Q: What does DFT-r2SCAN give for NbWCo10 (P312) (at 1.5 GPa)?
A: The lattice constant a is 4.392 Å, the lattice constant c is 8.268 Å, the density is 10.41 g/cm³, the mean distance to the nearest neighbour is 2.491 Å, the shortest distance from Co to its first shell of neighbours is 2.459 Å and the longest distance from Co to its first shell of neighbours is 2.602 Å.

Q: What does rVV10 give for Sr3In2O4Te2 (R-3m) (P = 1.5 GPa)?
A: The lattice constant a is 3.645 Å, the lattice constant c is 58.10 Å, the density is 6.049 g/cm³, the mean distance to the nearest neighbour is 2.677 Å, the shortest distance from Sr to its first shell of neighbours is 2.541 Å and the longest distance from Sr to its first shell of neighbours is 2.582 Å.

Q: What does DFT-r2SCAN give for In2Se (P-3m1)?
A: The lattice constant a is 4.177 Å, the lattice constant c is 5.486 Å, the density is 6.184 g/cm³ and the mean distance to the nearest neighbour is 2.954 Å.
Measurements on In2Se (phase not stated) find a density of 6.17 g/cm³.

Task: estimate the r2SCAN+D3(BJ) result for C6H3F5O3Se (P-1).
Answer: lattice constant a 4.622 Å, lattice constant c 17.02 Å, density 2.446 g/cm³, mean distance to the nearest neighbour 1.278 Å, shortest distance from Se to its first shell of neighbours 1.653 Å and longest distance from Se to its first shell of neighbours 1.967 Å

Task: estimate the DFT-r2SCAN result for Ta3Ti3WIr5 (Cmm2).
Answer: lattice constant a 4.244 Å, lattice constant b 12.77 Å, lattice constant c 6.871 Å, density 16.34 g/cm³, mean distance to the nearest neighbour 2.656 Å and shortest distance from Ta to its first shell of neighbours 2.742 Å

Q: What does DFT-HSE06 give for RhC6N6H3 (P-31m) (-1.2% equibiaxial strain in (0001))?
A: The lattice constant a is 6.633 Å, the lattice constant c is 5.741 Å, the density is 1.989 g/cm³, the mean distance to the nearest neighbour is 1.223 Å, the shortest distance from C to its first shell of neighbours is 1.149 Å and the longest distance from C to its first shell of neighbours is 1.149 Å.
Experiment gives unstrained RhC6N6H3 (trigonal, P-31m) a = 6.56, c = 5.89 Å.

Q: What does DFT-HSE06 give for Fr2PtH4 (I4/mmm)?
A: The lattice constant a is 6.403 Å, the lattice constant c is 8.840 Å, the density is 5.911 g/cm³ and the mean distance to the nearest neighbour is 2.100 Å.

Task: estimate the DFT-r2SCAN result for TiMoCo6 (P-6m2).
Answer: lattice constant a 5.038 Å, lattice constant c 4.055 Å, density 9.265 g/cm³, mean distance to the nearest neighbour 2.442 Å, shortest distance from Ti to its first shell of neighbours 2.520 Å and longest distance from Ti to its first shell of neighbours 2.536 Å